gaseous SiFI2, name: fluorodiiodosilyl radical; G0W0@ωB97X-D3(BJ)//ωB97X-D3(BJ) (remark: not checked against measurements); BE of occupied level 7 (levels counted from the highest, degeneracies grouped): 12.2 eV; BE of occupied level 8 (levels counted from the highest, degeneracies grouped): 14.4 eV; BE of occupied level 9 (levels counted from the highest, degeneracies grouped): 14.9 eV; BE of occupied level 10 (levels counted from the highest, degeneracies grouped): 16.3 eV; BE of occupied level 11 (levels counted from the highest, degeneracies grouped): 18.6 eV; BE of occupied level 12 (levels counted from the highest, degeneracies grouped): 21.6 eV
gas-phase dissociative ionization e⁻ + MnCp(OH) → MnCp⁺ + OH + 2 e⁻; CCSD(T)//ωB97X-D3(BJ) (remark: not checked against measurements); thermochemical threshold at 0 K: 11.02 eV
InGaZnO4 (amorphous, low density, 5.53 g/cm³), O atom (of a hydroxyl; neighbours Ga at 1.95 Å (which has 4 O), Zn at 1.98 Å (4 O); H at 1.002 Å; 1.0 Å from the defect) at interstitial H (charge +1; as a hydroxyl; nearest metals Ga at 2.3 Å, Zn at 2.3 Å, Zn at 2.7 Å, Ga at 2.8 Å and In at 3.0 Å); LAK on r2SCAN geometries (remark: such values missed their lab check; a learned potential made the glass); ¹⁷O QCC (C_Q): 6.37 MHz; EFG asymmetry parameter η: 0.31
dissociation of adsorbed MoO2Cl2 into adsorbed MoO2Cl and Cl on Si-precovered Mo(321) (5.4 Si atoms per nm²), A = 1.11 nm²; harmonic transition-state theory on optB88-vdW//rev-vdW-DF2 (remark: the same calculation in rev-vdW-DF2 missed its lab check on clean surfaces' barriers; it may split as it lands; the barrier may be too high, as the path starts above the reactants' lowest state; may be too fast, as any rise to the separated fragments isn't counted); log10 of the forward rate coefficient in s⁻¹ at 200 °C: 7.2; log10 of the forward rate coefficient in s⁻¹ at 300 °C: 8.3; log10 of the forward rate coefficient in s⁻¹ at 400 °C: 9.1
Σ = 13 (510)[001] symmetrical tilt grain boundary decorated with tantalum in face-centred cubic Cu, with 1.02 solute atoms per square nanometre; r²SCAN (remark: this method missed its lab check); minimum segregation energy over all sites, relative to the most stable bulk Cu site (negative if bound): -1.10 eV
cobalt diffusing through bulk ruthenium; GGA-PBEsol (remark: the same calculation in r2SCAN missed its lab check); migration energy of the Co–vacancy pair on Ru sites: 2.17 eV
monoclinic HfO2(010) between TiN(001) electrodes, Ti atom (bonded to 1 C at 1.95 Å and 5 N at 2.08 to 2.21 Å; bonded to the added C; in the electrode's outer plane) at interstitial C (2.1 Å into the monoclinic HfO2(010) from the electrode's outer plane) in a stack; PBEsol ΔSCF on r2SCAN geometries (remark: atoms' shifts narrowly missed their lab check; one small model of the interface; the stack has a lower, rebuilt form; includes a wider rearrangement of the stack; atoms move off their sites); Ti 2p3/2 core-electron binding energy (CEBE) from the Fermi level, with one-line calibration to experiment: 455.70 eV; ΔBE of Ti 2p (reference: mean line inside the electrode, defect absent): 0.18 eV; titanium 2p chemical shift excluding final-state screening, referred to the average photoemission line inside the electrode when the defect is not present: -0.10 eV; final-state contribution to the Ti 2p core-level shift relative to the mean line inside the electrode without the defect: 0.28 eV
indium gallium oxide (amorphous, 1 In per 5 Ga), O atom (bonded to 1 In and 3 Ga; to 1 In and 2 Ga without the defect; 3.06 Å from the defect) at an O vacancy (charge +2; the missing O was bonded to 3 Ga; nearest metals Ga at 2.1 Å, Ga at 2.3 Å, Ga at 2.7 Å, Ga at 2.7 Å and Ga at 3.8 Å); LAK on r2SCAN geometries (remark: such values missed their lab check; a learned potential made the glass; the sign means little, as η is near 1); ¹⁷O QCC (C_Q): -2.15 MHz
(01-12) facet of InF3, reaction In* + 3 F* + 2 Hdmae(g) → In vacancy + InF(dmae)2(g) + 2 HF(g) (dmae = 2-dimethylaminoethoxide) at a top In atom (originally bonded to 6 F), cell area 1.17 nm²; RPBE//r2SCAN+rVV10 (remark: r2SCAN+rVV10 missed its lab check on which materials etch); total reaction energy per atom removed: 2.88 eV
a single Co adatom on Ta(110) with Co in a quarter of its top layer; GGA-PBEsol (remark: the same calculation in r2SCAN+rVV10 missed its lab check on metal adatoms; it's partly embedded in the top layer; functionals disagree on its spin; the added element's arrangement is assumed); adatom binding energy relative to the free atom (negative = bound): -5.833 eV
diffusion of the interstitial B along the (112)[1-10] symmetric tilt grain boundary in C11b WSi2; r²SCAN (remark: not checked against measurements); point-defect segregation energy from bulk WSi2 (negative if exothermic): -1.86 eV
In_Hf defect near the interface between amorphous HfO2 and the amorphous InGaZn4O7 beneath it, at a depth of 2.6 Å in amorphous HfO2 from interface 1, 7-fold coordinated by O; HSE (remark: one site in one model; this method missed its lab check); Fermi contact coupling of 17O at the atom carrying the most spin, charge state 0: -49.3 MHz
beta-Ga2O3 [C2/m], potassium atom occupying a gallium lattice site, Ga site in a shell of 4 O, mean radius 1.84 Å, charge states +2 and +1 with net moments of 4 μB and 3 μB respectively, the +1 state being metastable; DD-r2SCAN + one-dimensional multiphonon theory with HSE06 coupling (remark: the same atoms are lower as another defect; the spin is unsure; the host also self-traps holes; other routes probably dominate; the repulsion is overstated; such values missed their lab check badly, and real capture can be far faster); σ_p(T = 300 K) for direct multiphonon capture of a hole at a defect of charge +1: 3.6e-22 cm²
α-cristobalite SiO2(101) slab with single (Q3) silanols at a coverage of 4.9 nm⁻², adsorbed product of the step O-SiH(NMe2)2* + O3 → O-Si(NMe2)2(OOOH)* (earlier: SiH(NMe2)3 binds at O-H and loses NMe2 as HNMe2), surface coverage 0.61 nm⁻²; r2SCAN on r2SCAN+rVV10 geometries (remark: the product may have lower forms); ΔE_vac (adsorbate-covered minus adsorbate-free surface): -0.39 eV
cubic GaAs, titanium atom occupying a gallium lattice site, charge 0, spin 1/2, about D2d symmetry, nucleus: Ga with 4 As at 2.45 to 2.46 Å, 4.01 Å from the atom with the most spin, mean of 4 alike; PBEsol on HSE06 geometries (remark: a mean over unlike nuclei or directions; another electronic state than HSE06's); net spin within the atom's Voronoi cell: 0.007 electrons
clean AlN(11-20), reaction Si2H6(g) → SiH3* + SiH3* (dissociative adsorption; SiH3 goes to the N atom and SiH3 to the Al atom) at two bonded surface atoms (bare Al and bare N), 1.07 nm² cell; HSE06-D3(BJ)//r2SCAN+rVV10 (remark: its k-points omit Γ, so the gap may be too wide); calculated gap between the highest occupied and lowest unoccupied levels of the unreacted thin slab (surface states included): 4.75 eV; highest occupied orbital energy E_HOMO of the unreacted slab (vacuum level at zero): -6.55 eV; slab LUMO energy relative to vacuum before the reaction step: -1.80 eV; calculated thin-slab E_g at the TS including surface states: 3.77 eV; calculated thin-slab E_g including surface states in the adsorbed-product state: 3.93 eV
Nb4N3 [I4/mmm], interstitial fluorine diffusion, F on the N site with that atom kicked out in the ground state, at the highest saddle point for 3D diffusion, where F has 4 Nb and 3 N neighbors and host N is off-lattice; r²SCAN (remark: rough, from a coarse k-mesh); V_rel: 16.4 Å^3
second transition state in the aqueous cleavage of the B-N bond of B(NH2)(OH)-NHB(NH2)2 (a cluster model of boron nitride) by water, 3 further explicit waters, in pure water, associative path; at this point: 3 H transfers; ωB97M-V/SMD//B3LYP-D4; B(central)–N(leaving) Wiberg index: 0.88; intrinsic atomic orbital (IAO) charge on the B center: 0.81 e; charge of the departing N atom in the intrinsic atomic orbital basis: -0.87 e
NaCl-type Zn0.67Mg0.33O with La on 12.5% of cation sites, compensated by 6.25% cation-site vacancies, stress-free, Zn23Mg16La6O48 SQS supercell, one configuration; r2SCAN+rVV10; mean q_B(Zn): 1.29 e; mean q_B(Mg): 1.75 e; mean q_B(La): 2.06 e; mean q_B(O): -1.46 e
m-HfO2, lutetium atom occupying a hafnium lattice site neighboring a niobium atom occupying a hafnium lattice site, charge state 0; r²SCAN (remark: such values missed their lab check); initial-state ΔBE(O 1s) vs. defect-free crystal (single atom at r = 0.6 Å from defect center): 0.45 eV; initial-state O 1s core-level binding-energy shift relative to the perfect crystal (single atom 2.4 Å from the defect center, lower value of the 2 inequivalent sites at that distance): -0.28 eV; initial-state O 1s core-level binding energy shift relative to the pristine crystal for an atom 2.4 Å from the defect center (higher value of 2 inequivalent site types at that distance): 0.33 eV; initial-state ΔBE(O 1s) vs. defect-free crystal (single atom at r = 2.5 Å from defect center): -0.29 eV; initial-state ΔBE(O 1s) vs. defect-free crystal (single atom at r = 2.8 Å from defect center): 0.70 eV; initial-state O 1s core-level binding-energy shift relative to the perfect crystal (single atom 2.9 Å from the defect center, lower value of the 2 inequivalent sites at that distance): -0.10 eV
the reaction Ru(Me-amd)2(CO)2* → Ru(Me-amd)(CO)2* + Me-amd* on Al-terminated RuAl(100) precovered with 14.9 Al per nm², 1.61 nm² cell, Me-amd: N,N'-dimethylacetamidinate; harmonic transition-state theory on optB88-vdW//rev-vdW-DF2 (remark: the same calculation in rev-vdW-DF2 missed its lab check on clean surfaces' barriers; the surface itself rearranges; the layer is metastable; DFT didn't follow the whole path; may be too fast, as any rise to the separated fragments isn't counted); log10 of the forward rate coefficient in s⁻¹ at 200 °C: 6.2; log10 of the forward rate coefficient in s⁻¹ at 300 °C: 7.1; log10 of the forward rate coefficient in s⁻¹ at 400 °C: 7.8; log10 of the reactive sticking coefficient at 300 °C: 0.0
amorphous 5:1:3 indium-gallium-zinc oxide, Zn atom (neighbours O at 1.88, 1.97, 1.98 and 1.99 Å; nearest metal Zn at 3.03 Å), non-defective cell, melt-quench realization 5; LAK ΔSCF on r2SCAN geometries (remark: not checked against measurements; a learned potential made the glass); Zn 2p binding energy relative to the average for zinc in the defect-free film: -0.15 eV
zircon-type ZrSiO4, lanthanum atom occupying a zirconium lattice site neighboring the oxygen vacancy, charge +2, spin 1/2, about C1 symmetry, nucleus: Zr with 8 O at 2.05 to 2.31 Å, 2.12 Å from the atom with the most spin; HSE (remark: the defect's images may have set the spin's place; the isotropic part is numerically unsure by about 3 MHz; the isotropic part lacks core polarization); A(⁹¹Zr) principal value (smallest in magnitude): 10.1 MHz; intermediate-magnitude principal value of the ⁹¹Zr hyperfine tensor: 10.7 MHz; ⁹¹Zr principal hyperfine coupling constant of largest magnitude: 11.8 MHz
zircon-type HfSiO4, aluminum atom occupying a silicon lattice site neighboring a phosphorus atom occupying a silicon lattice site, charge +1, spin 1/2, about Cs symmetry, nucleus: Hf with 8 O at 2.10 to 2.33 Å, 2.33 Å from the atom with the most spin; r2SCAN on HSE06 geometries; net spin within the atom's Voronoi cell: -0.009 electrons
hydroxylated anatase TiO2(001) with 4.7×10¹⁴ cm⁻² terminal OH groups, reaction O-H* + ZrCl4 → O-ZrCl3* + HCl (first ligand exchange), surface supercell of 1.28 nm²; r2SCAN+rVV10 (remark: not checked against measurements); binding energy before reaction (negative if bound): -1.44 eV; net reaction energy including product desorption, from separated reactants to separated products: -0.63 eV; overall reaction energy at the best site found, separated reactants to separated products: -0.74 eV
otherwise H-passivated Si(001)-(2 × 1) surface, reaction F* + H* → HF(g) (recombinative desorption) at facing atoms of two dimer rows (Si-F and Ge-H), simulation cell of area 2.36 nm²; transition-state theory on RPBE//r2SCAN+rVV10 (remark: r2SCAN+rVV10 missed its lab check on barriers; a state with two lone dangling bonds may have a lower, spin-polarized form); log₁₀(k/s⁻¹) for barrier crossing at 400 °C: -6.7; log₁₀(k/s⁻¹) for barrier crossing at 600 °C: -2.1; log₁₀(k/s⁻¹) for barrier crossing at 800 °C: 0.8; log₁₀(k/s⁻¹) for barrier crossing at 1000 °C: 2.8
HfZrO4 [Pc], lanthanum atom occupying a hafnium lattice site neighboring the oxygen vacancy, polar orthorhombic phase, Hf and Zr in alternate (001) planes, charge +2, spin 1/2, on the O site with 2 Hf and 1 Zr at a mean 2.11 Å, about C1 symmetry, nucleus: Zr with 7 O at 2.03 to 2.28 Å, 2.28 Å from the atom with the most spin; HSE (remark: the defect's images may have set the spin's place; the isotropic part lacks core polarization); anisotropic component (A∥ − A_iso)/2 of the ⁹¹Zr hyperfine tensor: -0.52 MHz
sixfold-coordinated site on the α-AlF3 (01-12) surface, reaction Al* + PEt3(g) → Al(PEt3)* at a top Al atom (originally bonded to 6 F), cell area 1.92 nm²; HSE06-D3(BJ)//r2SCAN+rVV10 (remark: not checked against measurements; a state may be metastable); reaction energy of the ligand's uptake: -1.95 eV
vapor-phase conversion of GeH4 and SiCl4 into GeH3Cl and SiHCl3 by exchange of ligands; ωB97X-D3(BJ); activation entropy ΔS‡ at 298 K and 1 bar for the singlet pathway from isolated reactants: -127.9 J/(mol K); ZPE(TS) − ΣZPE(isolated reactants) for the singlet path: 6.2 kJ/mol
TiSi2 [Fddd], substrate-free layer, 1.24 nm thick, parallel to the (010) plane, shortest axis a, longest axis c, slab of 18 atomic planes terminated by Si on both sides, cut 0.72 Å above the next Ti plane, top face carrying an ordered N layer at 4.9 atoms nm⁻², at 300 K with current in the [100] direction, resolved by projection onto atom-centred spheres; r²SCAN (remark: partly reconstructed from the ideal cut); G_layer/G_total (ballistic, layer 18 from the top, Si): 3.0 %
indium gallium oxide (amorphous, 3 In per 1 Ga), In atom (bonded to 6 O at 2.16 to 2.27 Å), non-defective cell, melt-quench realization 8; LAK on r2SCAN geometries (remark: such values missed their lab check, which had only other elements; a learned potential made the glass); ¹¹⁵In quadrupolar coupling constant C_Q: 104 MHz
wurtzite ZnO with Ge on 2.08% of the cation sites and compensating vacancies on 2.08% of the cation sites, stress-free, one quasi-random Zn46GeO48 cell, lowest unconstrained path found for polarization reversal in 48 formula units; r2SCAN+rVV10; V‡ per cation site: 23.88 Å^3; c/a ratio at the transition state: 1.602; calculated E_g (at the transition state): 1.15 eV